First-principles data

formula, symmetry, system, method, remark, result
ZnGeAsP, Cc, As vacancy, r²SCAN with HSE06 band edges, further charges may be stable, unpaired electrons (charge 0) 1; unpaired electrons (charge -1) 0.00
K2GeAs2, Ibam, arsenic vacancy, r²SCAN+rVV10 with HSE06 band edges, -, unpaired electrons (charge +1) 0.00; unpaired electrons (charge 0) 1; unpaired electrons (charge -1) 0.00
ThNF, R-3m, interstitial nitrogen, r²SCAN with HSE06 band edges, -, unpaired electrons (charge 0) 1; unpaired electrons (charge -1) 0.00; unpaired electrons (charge -3) 0.00
beta-V2O5, P21/m, interstitial H, r²SCAN+rVV10 with HSE06 band edges, further charges may be stable, unpaired electrons (charge +1) 0.00; unpaired electrons (charge 0) 1
chalcopyrite SnMgAs2, -, antisite tin on the arsenic sublattice, r²SCAN+rVV10 with HSE06 band edges, -, unpaired electrons (charge +1) 0.00; unpaired electrons (charge 0) 1; unpaired electrons (charge -1) 0.00
Cu2CdSiSeS3, Cm, Si vacancy, r²SCAN with HSE06 band edges, further charges may be stable, unpaired electrons (charge +2) 0.00; unpaired electrons (charge -1) 3; unpaired electrons (charge -2) 2; unpaired electrons (charge -3) 1
Ga7BN8, Cm, interstitial gallium, r²SCAN with HSE06 band edges, further charges may be stable, unpaired electrons (charge +3) 0.00; unpaired electrons (charge +2) 1; unpaired electrons (charge +1) 0.00
Y4GeO8, Pnma, Sb on Ge's site, r²SCAN with HSE06 band edges, -, unpaired electrons (charge +1) 0.00; unpaired electrons (charge 0) 1; unpaired electrons (charge -1) 0.00
SnLi2Se3, Cc, aluminum substituting for tin, r²SCAN+rVV10 with HSE06 band edges, -, unpaired electrons (charge +1) 0.00; unpaired electrons (charge 0) 1; unpaired electrons (charge -1) 0.00
Zn2MgS3, Imm2, europium substituting for zinc, r²SCAN with HSE06 band edges, -, unpaired electrons (charge +1) 6; unpaired electrons (charge 0) 7
Zr7Ba2O16, R-3, "chlorine substituting for oxygen, site 18f at 0.01 0.27 0.96", r²SCAN with HSE06 band edges, further charges may be stable, unpaired electrons (charge +1) 0.00; unpaired electrons (charge 0) 1
Ga2ZnSe4, P-42m, antisite zinc on the gallium sublattice, r²SCAN with HSE06 band edges, further charges may be stable, unpaired electrons (charge 0) 1; unpaired electrons (charge -1) 0.00